Ni5ZrO4(BO3)2 in Pnma was studied in HSE06, on the structure from r2SCAN+U, of the electrons alone, at long wavelengths, where its refractive index n (HSE06) equals 1.996 and its birefringence Δn calculated with HSE06 equals 0.052.